First-principles data

[DFT (r2SCAN)] Ni2Si (Pnma, #62), vanadium atom occupying a silicon lattice site: Bader charge of V = 1.13 e, magnetic moment of V = 0 μB, relaxation volume = 2.0 Å³, shortest V-Ni distance = 2.34 Å, shortest V-Si distance = 2.93 Å
[r2SCAN+rVV10] one V atom on substrate-free monolayer 1H-MoSe2 with one vacant Mo site, relaxed adsorption geometry: Bader charge of V = 1.18 e, Hirshfeld moment of V = 2.47 μB, net spin moment = 1 μB, shortest V-Se distance = 2.34 Å